Simulation summary

At the r2SCAN+rVV10 level, the reaction Ru(EtCp)(NC4H4) → Ru(EtCp)* + NC4H4* (Ru(EtCp)(NC4H4) = (ethylcyclopentadienyl)(pyrrolyl)ruthenium) on bare Mo(110) surface (slab cell with a surface area of 1.12 nm²) (remark: this method missed its lab check on barriers; a higher saddle may lie on the way; the adsorbed molecule has a nearly broken bond) shows an activation barrier (from the adsorbed state) of 0.22 eV.
At the rev-vdW-DF2 level, adsorbed Ru(OH) on Al-terminated RuAl(100) (remark: this method missed its lab check) shows a formation energy (against Ru(s), H2O(g) and H2(g)) of 0.63 eV.